Simulation summary

a thermal average over PBEsol's bands (fitted to HSE06's, with spin-orbit coupling) predicts that rhombohedral Ag₃Cs₃As₂ in R3̄m, #166 has a hole conductivity effective mass (HSE06 bands) of 1.259 m_e.
hybrid DFT (HSE06) gives Pr3Si2S8I in C2/c (remark: 4f levels left out) a calculated min. direct gap of 3.53 eV.
DFT (r2SCAN) predicts that a (202̄1)-oriented hexagonal Os₃Mo surface in P6₃/mmc, #194 has a work function φ of 5.04 eV.
full matrix elements in PBEsol, on HSE06's bands gives rhombohedral ErRbO₂ in R3̄m, #166 a μe from full e–ph matrix elements of 51 cm2/V·s.
DFT (r2SCAN) gives tetragonal potassium tetraperoxoniobate(V) (K₃Nb(O₂)₄) in I4̄2m, #121 a calculated min. direct gap of 3.44 eV.
hybrid DFT (HSE06) gives orthorhombic germanium(II) telluride (GeTe) in Cmcm, #63 a calculated band gap of 0.00 eV. Experimentally, GeTe (R3m) has an optical gap of 0.8 eV (crystalline, approximate absorption edge, probably Burstein-shifted above the true gap).
r2SCAN+rVV10 predicts that orthorhombic In₂BaTe₄ in Cccm, #66 has a modulus of elasticity in shear of 14 GPa and a Young modulus of 36 GPa.
DFT (r2SCAN) predicts that hexagonal Gd₂CCl in P6₃/mmc, #194 has a compression modulus of 74 GPa.